{"formula": "rhombohedral K₂RbBiF₆", "sg": "#146", "case": "(112̄0) in-plane biaxial strain of +1%", "xc": "DFT (r2SCAN)", "lowest optical phonon at the zone centre (negative if imaginary) [cm⁻¹]": 79.16, "mean electronic relative permittivity": 2.102, "long-wavelength refractive index (mean over directions)": 1.450}
{"formula": "tetragonal Fe₂CoGe", "sg": "#123", "xc": "DFT (r2SCAN)", "lowest optical phonon at the zone centre (negative if imaginary) [cm⁻¹]": 162.2}
{"formula": "monoclinic SnGeSe₄", "sg": "#5", "xc": "DFT (PBEsol)", "lowest optical phonon at the zone centre (negative if imaginary) [cm⁻¹]": 39.85}
{"formula": "anti-ThCr2Si2-type La₂BiO₂", "case": "[001], [100] shear strain component = +2.25%", "xc": "DFT (r2SCAN)", "lowest optical phonon at the zone centre (negative if imaginary) [cm⁻¹]": 58.25}